Simulation summary

| Compound | Space group | Theory | Bulk resistivity at room temperature [μΩ·cm] |
|---|---|---|---|
| orthorhombic Sc$_{2}$HfN$_{2}$ | Immm, No. 71 | r2SCAN meta-GGA | 29 |
| CaLa2Mg | P4/mmm | DFT (PBEsol) | 66 |